With TASK, we obtain for an O vacancy near the nitrided SiO₂/4H-SiC interface (polar faces) (defect 2.0 Å deep in amorphous SiO₂ from interface no. 1, nitridated SiO₂ on the Si face of (0001) 4H-SiC, at a site bound to 2 Si) (remark: one site in one model; the carrier is trapped on other atoms nearby; its rebonding leaves an atom further out short of a bond; the same calculation in HSE06 missed its lab check) an effective U for charge state +1 of 1.01 eV.